Within PBEsol+D3, a neutral Ga-site vacancy (V<sub>Ga</sub>) (site 1 of 8) in triclinic ordered GaSe<sub>0.375</sub>S<sub>0.625</sub> (space group No. 1) (periodic cell with 32 atoms) (remark: doubtful) is found to have a net spin moment of the cell of 0.916 μB.
Substitutional Rh on the Mg site (Rh<sub>Mg</sub>) (site 1 of 2) in trigonal dimagnesium silicate (Mg<sub>2</sub>SiO<sub>4</sub>) (space group No. 164) (substituted fraction x = 1/12) was studied in PET-OMat-S+D3(BJ) (machine-learned potential), where its substitution energy equals 6.5 eV.
Within r2SCAN, the (010) surface of CdZnSSe (space group Pm) (14.1 Å film) is found to have an electron affinity of 4.0 eV.
A neutral Pt-on-Ir antisite in Zr2IrPt3Si4 (space group P-4m2) (40-atom cell) was studied in HSE06, where its density of states within about 0.4 eV of the Fermi level equals 0.177 states/eV per atom.
HfPdZn2 (space group F-43m) was studied in MS-PBEl (remark: doubtful: it includes the strain energy of another functional's geometry), where its energy of formation equals -0.5 eV per atom.
Substitutional Sb on the Mo site (Sb<sub>Mo</sub>) (site 1 of 2) in hexagonal BaMo<sub>6</sub>Te<sub>6</sub> (space group No. 174) (substituted fraction x = 1/12) was studied in r2SCAN, where its net spin moment of the cell equals 1 μB and its largest spin moment on one atom equals 0.171 μB.
monoclinic Sc<sub>3</sub>Co<sub>2</sub>Si<sub>4</sub> (space group No. 12) was studied in MACE-MPA-0 (machine-learned potential), where its volume equals 15 Å³ per atom.
Within r2SCAN, substitutional Pb on the Zr site (Pb<sub>Zr</sub>) in rhombohedral Hf<sub>3</sub>Zr<sub>3</sub>NbN<sub>8</sub> (space group No. 166) (substituted fraction x = 1/6) is found to have a substitution energy of 6.7 eV.
Within rVV10, a 2D form of tetragonal niobium(IV) fluoride (NbF<sub>4</sub>) (space group No. 139) (3 monolayers) is found to have a work function of 5.4 eV.
Within r2SCAN+rVV10, trigonal TlMnAlF<sub>6</sub> (space group No. 149) is found to have a largest spin moment on one atom of 4.426 μB.
monoclinic SiTeS (space group No. 5) was studied in rev-vdW-DF2, where its shear modulus (Hill average) equals 5.92 GPa, its Young's modulus (Hill average) equals 15.44 GPa and its Poisson's ratio (Hill average) equals 0.304.
Within PBEsol, rhombohedral NaZr<sub>2</sub>AsTe<sub>2</sub> (space group No. 166) is found to have a density of states within about 0.2 eV of the Fermi level of 0.297 states/eV per atom, a shear modulus (Hill average) of 30.88 GPa, a Young's modulus (Hill average) of 78.38 GPa, an elastic constant C11 of 104.0 GPa, an elastic constant C12 of 36.96 GPa and an elastic constant C13 of 36.97 GPa.
tetragonal PdCr<sub>2</sub>Te<sub>4</sub> (space group No. 141) was studied in HSE12s, where its largest spin moment on one atom equals 3.413 μB.
Within optB88-vdW, TiNbRh6In4 (space group I4/mmm) (remark: doubtful: it includes the strain energy of another functional's geometry) is found to have an energy of mixing from TiRh3In2 and NbRh3In2 in the P4/mmm structure of 16.25 meV/atom.
orthorhombic MgCuSiO<sub>4</sub> (space group No. 74) was studied in r2SCAN, where its energy of formation equals -2.3 eV per atom.
Within HSE06, tetragonal iron disilicide (FeSi<sub>2</sub>) (space group No. 123) is found to have a density of states within about 0.4 eV of the Fermi level of 0.267 states/eV per atom.